{"compound": "(111) surface of silicon with one H atop every top-layer Si atom", "system": "etch step (*Si)2SiF2 + HCl(g) → (*Si)SiClF2 + *SiH (HCl breaking the Si-Si back bond; once the site has reacted with 1 HF), cell area 1.15 nm²", "method": "r2SCAN+rVV10", "d_Si-Cl (new bond, product) [Å]": 2.05, "d_Si-H (new bond, product) [Å]": 1.48}
{"compound": "amorphous SiO2 with a surface OH concentration of 4.1 × 10¹⁴ cm⁻²", "system": "etch step (*O)3SiCl + HCl(g) + H2O(g) → (*O)2SiCl2 + *OH + H2O(g) (HCl breaking the Si-O back bond, with H2O as the proton's relay), scission of the 1.64 Å bond at the Si with starting bonds Si-O 1.60, 1.62, 1.64 Å and Si-Cl 2.04 Å, in-plane cell area 1.45 nm²", "method": "r2SCAN+rVV10", "remark": "one patch of a glass that a learned potential made; one site of one small amorphous model; the reference surface relaxed to a lower form; the surface is metastable, as it has a lower form", "equilibrium length of the product's new Si-Cl bond [Å]": 2.02, "equilibrium length of the product's new O-H bond [Å]": 0.96}